Calculated properties

Ta2Te3S, sheet | LDA (remark: doubtful: it includes the strain energy of another functional's geometry) | energy of mixing from TaS2 and TaTe2 as such sheets: -14.56 meV/atom
Ta4Te5S3, sheet | revPBE (remark: doubtful: it includes the strain energy of another functional's geometry) | energy of mixing from TaS2 and TaTe2 as such sheets: -13.57 meV/atom